First-principles data

tetragonal Ca₄ClSbTe₂ (I4/mmm, No. 139) was studied in r2SCAN meta-GGA (remark: doubtful), where its me* equals 0.39 m0.